First-principles data

[DD-RSH-CAM] GeSi₃ in P-4m2, As_Ge, alloy with ordered site occupancies (remark: a less sure level; may be too deep; this method missed its lab check): transition level above valence band (+1/0) = 0.72 eV, transition level below conduction band (+1/0) = 0.17 eV
[DD-r2SCAN] alpha-quartz SiO₂ in P3₂21, Hᵢ-B_Si, spin magnetic moments of 1 and 0 μB in charge states +1 and 0, respectively: transition level above valence band (+1/0) = 1.72 eV, transition level below conduction band (+1/0) = 8.86 eV
[DD-RSH-CAM] zinc-blende GaAs in F-43m, Ruᵢ (remark: a lower state may be missing; spin-orbit coupling matters here, and is left out; less sure for a partly filled d or f shell; a charge may not be stable; this method missed its lab check): transition level above valence band (+2/+1) = 0.14 eV, transition level below conduction band (+2/+1) = 1.43 eV
[HSE] baddeleyite-type HfO₂, Te_O, O site, CN = 4 (Hf), d_avg = 2.20 Å, M = 1 μB (q = +5), 0 μB (q = +4), metastable at q = +4 (remark: it has rearranged away from the named sites; one charge is never the lowest (negative U); an unsure charge correction): transition level above valence band (+5/+4) = 1.15 eV, transition level below conduction band (+5/+4) = 4.57 eV
[HSE] zinc-blende AlAs in F-43m, Au_Al (remark: spin-orbit coupling matters here, and is left out; less sure for a partly filled d or f shell): transition level above valence band (+1/0) = 0.21 eV, transition level below conduction band (+1/0) = 1.87 eV, transition level above valence band (0/-1) = 0.81 eV, transition level below conduction band (0/-1) = 1.28 eV, transition level above valence band (-1/-2) = 1.36 eV, transition level below conduction band (-1/-2) = 0.73 eV
[DD-RSH-CAM] bromellite (BeO), P_Be (remark: the host's gap may be too wide): transition level above valence band (+3/+1) = 6.08 eV, transition level below conduction band (+3/+1) = 5.60 eV, transition level above valence band (-1/-2) = 8.01 eV, transition level below conduction band (-1/-2) = 3.66 eV, transition level above valence band (-2/-3) = 8.38 eV, transition level below conduction band (-2/-3) = 3.29 eV
[HSE] alpha-Si₃N₄ in P31c, Cᵢ (remark: a lower state may be missing; the host's gap may be too narrow; this method missed its lab check): transition level above valence band (+2/+1) = 1.66 eV, transition level below conduction band (+2/+1) = 4.47 eV, transition level above valence band (+1/0) = 2.09 eV, transition level below conduction band (+1/0) = 4.04 eV
[DD-r2SCAN] 4H-SiC, Os_Si, at the k site of the Si sublattice, magnetization 1 μB (charge state +1) and 0 μB (charge state 0), metastable geometry in charge state 0: transition level above valence band (+1/0) = 1.27 eV, transition level below conduction band (+1/0) = 2.24 eV
[rev-vdW-DF2] free-standing 2H-MoS₂ monolayer with an adsorbed Na atom (remark: a shallow level, mostly set by the cell's size; depends on the cell's size; such values missed their lab check): transition level above valence band (+1/0) = 1.36 eV, transition level below conduction band (+1/0) = 0.36 eV, transition level relative to the vacuum level (+1/0) = -4.80 eV
[r2SCAN+rVV10] a vacancy of S in free-standing monolayer PdS2 (pentagonal) (remark: such values missed their lab check): transition level above valence band (-1/-2) = 2.15 eV, transition level below conduction band (-1/-2) = -0.72 eV, transition level relative to the vacuum level (-1/-2) = -3.60 eV
[HSE] sapphire (Al₂O₃), Nᵢ, ground-state configuration in each charge state (remark: the same atoms are lower as another defect; a doubtful state; not checked against measurements): transition level above valence band (-1/-3) = 5.89 eV, pressure coefficient of the transition level's height above the valence band (-1/-3) = 27 meV/GPa, pressure coefficient of the transition level's depth below the conduction band (-1/-3) = 25 meV/GPa
[G₀W₀@r2SCAN + r2SCAN relaxation energies] anatase (TiO₂), Rh_Ti (remark: less sure for a partly filled d or f shell; the host's gap is unsure; a doubtful quasiparticle; not converged with the cell's size; not checked against measurements): transition level above valence band (0/-1) = 1.96 eV
[r²SCAN] monoclinic ZrO₂ in P2₁/c, Fe_Zr, ground-state configuration in each charge state (remark: the spin is unsure; not checked against measurements): transition level above valence band (0/-1) = 0.69 eV, pressure coefficient of the transition level's height above the valence band (0/-1) = 8 meV/GPa, pressure coefficient of the transition level's depth below the conduction band (0/-1) = -7 meV/GPa
[dielectric-dependent range-separated hybrid r2SCAN] substitutional defect Ir_W in an unsupported 2H-WSe₂ sheet one monolayer thick (remark: such values missed their lab check): transition level above valence band (+2/+1) = -0.01 eV, transition level below conduction band (+2/+1) = 2.59 eV, transition level relative to the vacuum level (+2/+1) = -5.78 eV, transition level above valence band (+1/0) = 1.03 eV, transition level below conduction band (+1/0) = 1.54 eV, transition level relative to the vacuum level (+1/0) = -4.73 eV
[HSE] GaInZnO₄ in R3m, Rh_Zn (remark: less sure for a partly filled d or f shell; the host's gap may be too narrow): transition level above valence band (+3/+2) = 0.67 eV, transition level below conduction band (+3/+2) = 2.36 eV, transition level above valence band (+2/+1) = 1.19 eV, transition level below conduction band (+2/+1) = 1.85 eV, transition level above valence band (+1/0) = 2.86 eV, transition level below conduction band (+1/0) = 0.18 eV
[rev-vdW-DF2] interstitial Se inside the layer in free-standing monolayer GaSe (remark: such values missed their lab check): transition level above valence band (+2/+1) = -0.77 eV, transition level below conduction band (+2/+1) = 2.64 eV, transition level relative to the vacuum level (+2/+1) = -6.79 eV, transition level above valence band (+1/0) = -0.25 eV, transition level below conduction band (+1/0) = 2.11 eV, transition level relative to the vacuum level (+1/0) = -6.27 eV
[DD-PBE0 on r2SCAN geometries] Ni-atom interstitial in amorphous SiCN:H film material with hydrogen concentration of 39 at.%, cell average, taking the minimum-energy configuration from each cell (remark: not checked against measurements; the glass is a bond-switching model; this method may prefer other sites): transition level above valence band (+2/+1) = 1.25 eV, transition level above valence band (0/-1) = 3.69 eV
[r²SCAN] nitrogen substituting for oxygen in amorphous indium zinc oxide with In:Zn = 1:1, In–O bond distances of 2.08, 2.12 and 2.15 Å at this oxygen site before the defect is introduced (remark: a learned potential made the glass; not checked against measurements, and a related check on crystals missed; one site in one model; may include the glass's own relaxation; includes a lasting rearrangement of the glass): transition level above valence band (+1/-1) = 0.23 eV
[G₀W₀@r2SCAN + r2SCAN relaxation energies] ZrHfO₄ in P2₁, Si_O, ordered alloy, 2a site coordinated by 2 Zr, 1 Hf and 1 O at an average distance of 2.21 Å (remark: the host's gap may be too narrow; not converged with the cell's size; not checked against measurements): transition level above valence band (0/-2) = 4.68 eV
[G₀W₀@r2SCAN + r2SCAN+rVV10 relaxation energies] wurtzite CdSe, Si_Se (remark: spin-orbit coupling matters here, and is left out; a charge may not be stable; an unsure finite-size correction; not converged with the cell's size; not checked against measurements): transition level above valence band (+4/+3) = 0.33 eV
[DD-r2SCAN] wurtzite GaN in P63mc, Na on Ga's site, net spin 3 μB at charge +1 and 2 μB at charge 0 (remark: the spin is unsure): transition level above valence band (+1/0) = 0.72 eV, transition level below conduction band (+1/0) = 2.97 eV
[DD-RSH-CAM] zinc-blende GeSi in F-43m, Sc on Ge's site (remark: less sure for a partly filled d or f shell; this method missed its lab check): transition level above valence band (0/-1) = 0.21 eV, transition level below conduction band (0/-1) = 0.80 eV
[DD-r2SCAN] cubic InP in F-43m, V_P, ground-state configuration in each charge state: transition level above valence band (+1/-1) = 1.03 eV, pressure coefficient of the transition level's height above the valence band (+1/-1) = -52 meV/GPa, pressure coefficient of the transition level's depth below the conduction band (+1/-1) = 139 meV/GPa
[DD-r2SCAN] beta-Ga₂O₃ in C2/m, Nᵢ, N↑ − N↓ equivalent to 2 μB at q = +1 and 1 μB at q = 0, higher-lying local minimum at q = +1: transition level above valence band (+1/0) = 2.85 eV, transition level below conduction band (+1/0) = 2.69 eV